Computed values

Crystal & Space group & Theory & Lowest zone-centre optic mode frequency (negative when imaginary) [cm^-1] \\
\hline
AuI & Cmme & optB88-vdW & 31.52 \\
K₄SSe & C2/m & rVV10 & 59.43 \\